Hf1 Ir1 Mo1 Zr1 in F-43m, (110) surface plane, 11.5-Å-thick slab / HSEsol+SOC (remark: doubtful: it includes the strain energy of another functional's geometry) / surface energy σ 2.69 J/m2
Ir2 Ti3 Zn3 in P-62m, (10-10) surface plane, 12.0-Å-thick slab / MACE-MPA-0 (machine-learned potential) / surface energy σ 2.04 J/m2
Sc4STe5 in C2/m, (010) surface, 7.8 Å film / r2SCAN meta-GGA / surface energy σ 0.53 J/m2
BaAu2InSn in P4/nmm, (110) surface, 7.3 Å film / WC (remark: doubtful: it includes the strain energy of another functional's geometry) / surface energy σ 0.86 J/m2
Ir1 Li2 Si3 in P6_3/mmc, (10-10) surface plane, 4.3-Å-thick slab / DFT (PBEsol) / surface energy σ 1.03 J/m2
Nb3 Ti1 in Fm-3m, (110) surface plane, 13.8-Å-thick slab / r²SCAN+SOC / surface energy σ 2.09 J/m2
zinc telluride in P4_2/mnm, (100) surface plane, 7.4-Å-thick slab / DFT (PBEsol) / surface energy σ 0.11 J/m2; vs measured: ZnTe (F-43m): surface energy 0.56 J/m² ((110) face, fracture energy, fracture experiments)
Au2 Co3 Ta2 in R-3m, (0001) surface plane, 19.9-Å-thick slab / DFT (PBEsol) (remark: doubtful: the cells may be in different spin or electronic states, so their differences needn't come from the stated change) / surface energy σ 1.47 J/m2
Al3 Ga2 Mg3 Pd1 in P-62m, (10-10) surface plane, 17.8-Å-thick slab / HSE06 hybrid DFT (remark: doubtful: it includes the strain energy of another functional's geometry) / surface energy σ 1.00 J/m2
calcium tin oxide in R-3, (11-20) surface plane, 8.3-Å-thick slab / r2SCAN meta-GGA / surface energy σ 1.33 J/m2
Co4 Rh3 in R-3m, (11-20) surface plane, 3.9-Å-thick slab / DFT (PBEsol) / surface energy σ 2.69 J/m2
BaAu2GaAl in P4/nmm, (100) surface, 4.6 Å film / MACE-MPA-0 (machine-learned potential) / surface energy σ 0.58 J/m2
SrRu2Ge2 in I4/mmm, (101) surface, 7.9 Å film / WC (remark: doubtful: it includes the strain energy of another functional's geometry) / surface energy σ 1.78 J/m2
Ag1 Al1 Y1 in P-6m2, (11-20) surface plane, 4.6-Å-thick slab / DFT (PBEsol) (remark: doubtful: the cells may differ in a second way, such as a distortion that only some of them made, so their differences needn't come from the stated change) / surface energy σ 1.41 J/m2
Cl3 Li6 N1 in P-3m1, (11-20) surface plane, 5.4-Å-thick slab / DFT-LDA (remark: doubtful: it includes the strain energy of another functional's geometry) / surface energy σ 0.55 J/m2
Co1 Fe1 Si1 in Pnma, (010) surface plane, 5.6-Å-thick slab / r2SCAN meta-GGA (remark: doubtful: it includes the strain energy of another functional's geometry) / surface energy σ 1.85 J/m2
hexagonal LaH3O3 in P6_3/m, (0001) surface plane, 7.6-Å-thick slab / r²SCAN+D3(BJ)+SOC / surface energy σ 0.80 J/m2
baddeleyite-type TaNO, (110) surface plane, 10.5-Å-thick slab / PET-OMat-S (machine-learned potential) / surface energy σ 1.61 J/m2
Ca1 Cu1 La1 Ni1 in Amm2, (110) surface plane, 5.7-Å-thick slab / PET-OMat-S (machine-learned potential) / surface energy σ 0.47 J/m2
I6 Mn1 Sb1 Tl1 in P312, (11-20) surface plane, 3.8-Å-thick slab / HSE06 hybrid DFT / surface energy σ 0.09 J/m2
Nb1 Ta2 W5 in I4/mmm, (100) surface plane, 9.0-Å-thick slab / r2SCAN meta-GGA / surface energy σ 3.17 J/m2
Ni1 Pt4 in I4/m, (110) surface plane, 4.3-Å-thick slab / BEEF-vdW (remark: doubtful: it includes the strain energy of another functional's geometry) / surface energy σ 2.02 J/m2
Hg3Zn2SeTe4 in Imm2, (010) surface, 4.4 Å film / r2SCAN meta-GGA / surface energy σ 0.18 J/m2
C1 O2 Zr6 in P-31m, (10-10) surface plane, 14.6-Å-thick slab / r2SCAN meta-GGA / surface energy σ 1.66 J/m2